Calculated properties

HfMn2AsP (P4/mmm) by vdW-DF3-opt1 -> density of states within about 0.4 eV of the Fermi level 0.804 states/eV per atom
trigonal SrRuFeO₆ (#162) by PBEsol (remark: not the ground state) -> density of states within about 0.4 eV of the Fermi level 0.442 states/eV per atom, spin polarisation near the Fermi level -19.62 %, largest spin moment on one atom 2.127 μB
orthorhombic tungsten digermanide (#62) by r²SCAN-L -> density of states within about 0.4 eV of the Fermi level 0.135 states/eV per atom
Chevrel-phase NpMo₆Se₈ (#148), +1.5% biaxial strain parallel to (0001), zero out-of-plane strain by PBEsol -> density of states within about 0.4 eV of the Fermi level 0.672 states/eV per atom, spin polarisation near the Fermi level 57.94 %, largest spin moment on one atom 3.756 μB, energy relative to the unstrained cell 4.357 meV/atom, mean in-plane stress, positive in tension 2.341 GPa
VSiC2 (P3m1), -0.5% uniaxial strain along [11-20] by LDA -> density of states within about 0.4 eV of the Fermi level 0.390 states/eV per atom
YCu2Bi2Te2O4 (I4/mmm) by rev-vdW-DF2 -> density of states within about 0.4 eV of the Fermi level 0.169 states/eV per atom
tetragonal MoMnAs (#129), uniaxially strained by +3% along [100] by optB86b-vdW -> density of states within about 0.4 eV of the Fermi level 0.741 states/eV per atom, largest spin moment on one atom 2.924 μB
monoclinic Ti₄CoNiAl₅ (#6), under biaxial strain of -1% in the (010) plane by BLYP -> density of states within about 0.4 eV of the Fermi level 0.626 states/eV per atom
CoIn2 (Fddd), +0.75% uniaxial strain along [001] by HSE06 -> density of states within about 0.4 eV of the Fermi level 0.443 states/eV per atom, energy relative to the unstrained cell 0.491 meV/atom, uniaxial stress, positive in tension 1.155 GPa
orthorhombic TiMo₃Se₆Te₂ (#44) by rev-vdW-DF2 -> density of states within about 0.4 eV of the Fermi level 0.490 states/eV per atom
monoclinic VMoAlGe₃ (#8), fixed VMoSiGe₃ cell by PBEsol -> density of states within about 0.4 eV of the Fermi level 0.504 states/eV per atom
orthorhombic Sc₃Nb₃Rh₄In₆ (#38) by r2SCAN -> density of states within about 0.4 eV of the Fermi level 0.533 states/eV per atom